* diamond-cubic Ge (space group Fd-3m), Si on Ge's site next to a vacancy of Ge, net spin 2 μB at charge -2 and 1 μB at charge -3: HISS (remark: the spin is unsure; the pair isn't bound at some charges; this method missed its lab check) transition level above valence band (-2/-3) 0.78 eV, transition level below conduction band (-2/-3) 0.28 eV
* B monomer on Re(0001): r²SCAN+rVV10 distance to the nearest Re atom (at its lowest site) 2.08 Å, height above the clean surface's outermost atom (at its lowest site) 1.33 Å, Bader charge (at its lowest site) -0.38 e, magnitude of its Hirshfeld spin moment (at its lowest site) 0.00 μB, energy in the hcp hollow less that in the fcc hollow 0.377 eV
* anatase TiO2(101), fluorinated (5.2 terminal + 5.2 bridging F nm⁻²), with 0.9 O nm⁻² each exchanged for 2 F, reaction O(surface) + 2 HF(g) → 2 F(surface) + H2O(g), surface unit cell of 1.16 nm²: RPBE//r²SCAN+rVV10 (remark: not checked against measurements; a rebuilt layer, which a real surface needn't reach) mean reaction energy (from zero up to this coverage) -0.33 eV
* S-for-Co substitution at the fluorite CoSi2 Σ3 (112)[1-10] STGB, 1 solute atom per 1.04 nm²: DFT (r2SCAN) (remark: not checked against measurements) segregation energy from a substitutional site in bulk CoSi2 (negative if bound) (most stable site) -0.44 eV
* pristine (-111) facet of m-ZrO2, N atom (bonded to 2 H and N, and to Zr of the surface) of intact adsorbed N2H4, θ = 0.75 nm⁻²: r²SCAN on r²SCAN+rVV10 geometries Bader charge of N (ground state) -0.85 e, Bader charge of N (with the core hole, counting its charge) -0.97 e, adsorbate's gain of Bader electrons with the core hole (which overstates the charge transfer) 0.21
* β-Si3N4(0001) with respective NH2 and NH surface densities of 6.0 and 6.0 nm⁻², reaction N-H* + Si2H6 → N-SiH2(SiH3)* + H2 (first ligand exchange), 1.50 nm² surface cell: HSE06-D3(BJ)//r²SCAN+rVV10 with a CCSD(T) cluster correction (remark: not checked against measurements) adsorption energy before reaction (negative if bound) -0.42 eV, reaction energy (from the separated reactants to the separated products) -0.77 eV, reaction energy (from the separated reactants to the adsorbed products, before desorption) -0.83 eV, desorption energy of the gaseous product 0.06 eV
* anatase TiO2 with 1 Dy for Ti and 1 F for O in 16 formula units, lowest arrangement found, stress-free, space group Pm, the ideal anatase cell's axes a ≤ b: DFT (PBEsol) (remark: not checked against measurements; functionals give different space groups; the cell is polar, so this may be a frozen ferroelectric's response; includes local shifts around the defects) ionic polarization from formal charges 2.3 μC/cm²
* excess oxygen atom in a-Pd80Si20, zero-point energy omitted, average of the model structures: PBEsol on rescaled r²SCAN geometries (remark: not checked against measurements; for H in metallic glasses such barriers are mostly above the measured ones; a learned potential made the glass) activation energy of permeation (per atom, from triplet O2 gas) 0.56 eV, activation energy of diffusion 1.23 eV
* cubic diamond (C), B on a lattice site adjacent to Si on a lattice site (B_C–Si_C), C3v-symmetric defect, net charge +1: DFT (r2SCAN) mean distance from B to 3 C neighbours (for the defect's B) 1.525 Å, net spin moment 0 μB
* In-Ga-Zn oxide (amorphous, 1:1:2 metal atomic ratio), O atom (bonded to 4 Zn; 3.72 Å from the defect) at an O vacancy (charge +2; the missing O was bonded to 2 Ga and 1 Zn; nearest metals Zn at 2.6 Å, Ga at 2.9 Å, Ga at 3.0 Å, Zn at 3.1 Å and Zn at 3.2 Å): DFT (r2SCAN) (remark: such values missed their lab check; a learned potential made the glass; includes a lasting rearrangement of the glass) quadrupole coupling C_Q of ¹⁷O -2.64 MHz, field-gradient asymmetry η 0.31
* single Re atom on freestanding 1T-HfSe2 monolayer with one Se vacancy in the top Se layer: rev-vdW-DF2 on r²SCAN+rVV10 geometries (remark: the same calculation in r2SCAN+rVV10 missed its lab check) binding energy (at its deepest site, against the free atom, positive if bound) 4.91 eV, energy relative to the free atom (at the transition state for passing through) -3.68 eV, energy relative to an adatom on the pristine sheet (at its deepest site) -0.69 eV, energy relative to an adatom on the pristine sheet (at the transition state for passing through) 0.55 eV
* freestanding (001)-oriented ZrO2 thin film 6 cation layers thick, cut from the ferroelectric orthorhombic Pca2_1 phase, polar axis c, each 1 by 2 cell of 53 Å² takes up 2 OH⁻ on the positive face and as many H⁺ on the negative, and has 1 O vacancy plus mid-film doping with 2 Gd for Zr: LDA on r²SCAN+rVV10 geometries (remark: not checked against measurements; the doped film is only metastable; includes a rearrangement of a face; sensitive to the arrangement of H; its sign can depend on which middle layer the dopants took) change on doping in the vacuum-level step (polarization's positive face minus polarization's negative face) -1.34 eV